When orthorhombic Ru2RhNi (Pmmm) is calculated with LAK (remark: doubtful: it includes the strain energy of another functional's geometry), the heat of formation is 0.19 eV atom⁻¹.
When hexagonal Nb2RuCo3 (P63/mmc) is calculated with WC, the density of states within about 0.4 eV of the Fermi energy is 1.405 states/eV per atom, the spin polarization near EF is -7.81 % and the maximum spin magnetic moment on a single atom is 0.460 Bohr magnetons.